DFT results

[rev-vdW-DF2] ordered W0.25Mo0.75Te2 (Pmm2), ε_[001] = +1%, uniaxial: ΔE vs. the undeformed cell = 0.879 meV atom⁻¹, tension-positive uniaxial stress = 1.127 GPa
[PET-MAD-S 1.6 (machine-learned potential)] IrCoNi2Si4 (Pm), (001) biaxial strain, ε = -2.4%: ΔE vs. the undeformed cell = 14.70 meV atom⁻¹, ⟨σ_∥⟩ (tension positive) = -8.089 GPa